C (space group Fd-3m) was studied in AM05, where its c33 equals 1075 GPa, its c44 equals 579 GPa and its c66 equals 579 GPa. In the lab, it shows a C44 of 576 GPa (diamond, single crystal, 298 K, adiabatic).